compound, symmetry, theory, remark, result
ordered LaI1.5Cl1.5, "P-6, #174", r²SCAN+rVV10, -, E_hull 22 meV/atom; cohesive energy per atom 4.40 eV/atom; volumetric mass density 5.00 g/cm^3; heat of formation with spin-orbit effects included -2.297 eV/atom
W2Mo3Si3, Ibam, r²SCAN, -, elastic stiffness C11 477 GPa; elastic stiffness C12 193 GPa; elastic stiffness C13 162 GPa; elastic stiffness C22 481 GPa; elastic stiffness C23 166 GPa; elastic stiffness C33 434 GPa
Hf4NbC4, "I4/m, #87", r²SCAN, -, unscreened Drude plasma energy 3.82 eV; minimum unscreened ħω_p over polarizations 3.33 eV; ħω of the lowest plasmon 21.30 eV; solar absorptance α_s (opaque) 50 %; T_lum (film thickness 10 nm) 33 %; width of the hyperbolic frequency range 0.00 eV
Y6SnTe3S2, "C2/m, #12", r²SCAN+rVV10, -, electronic density of states at the Fermi level N(E_F) 0.42 per eV per atom
Fe2InI6Cl2, "P1, #1", HSE, -, size of the largest magnetic moment inside any iron atomic sphere 3.76 μB; size of the largest magnetic moment inside any chlorine atomic sphere 0.20 μB; size of the largest magnetic moment inside any iodine atomic sphere 0.10 μB
Bi4As3Se, "Pm, #6", r²SCAN+rVV10, -, average QTAIM charge of Bi 0.67 e; average QTAIM charge of As -0.65 e; average QTAIM charge of Se -0.74 e
fcc Co, -, r²SCAN, -, shortest Co–Co bond length 2.48 Å
Sc2Rh2Ga3, "C2/m, #12", r²SCAN, -, ρλ product along the least favorable axis 18.3 ×10⁻¹⁶ Ω m²
WRhPt, "I4mm, #107", r²SCAN, -, reflectivity at 450 nm 64 %; reflectivity at 550 nm 65 %; reflectivity at 633 nm 71 %; reflectivity at 650 nm 71 %
Ba3LaIn4, "P4/mmm, #123", r²SCAN, -, ΔH_f -0.55 eV/atom
Y4PSe3, Cmmm, r²SCAN, -, Y 4d orbital occupancy per atom 2.1; P 3p orbital occupancy per atom 3.9; occupied P 3p band centre relative to E_F -3.67 eV; Se 4p orbital occupancy per atom 4.7; occupied Se 4p band centre relative to E_F -5.02 eV
V3WMn2, "P4/mmm, #123", r²SCAN, "may be wrong, to judge by measurements", average spin moment per Mn atom including induced moments 2.55 μB